First-principles data

According to r2SCAN, MnHf29N40 (Cm) (remark: the magnetic order is undecided) has a largest atomic moment of 2.31 μB, a magnetisation of 0.04 T and a lead of parallel spins over the best other order of 0.0 meV per magnetic atom. At the r2SCAN level, Ba2(O2)3 (C2/m) shows a shear modulus of 17 GPa and a Young's modulus of 47 GPa.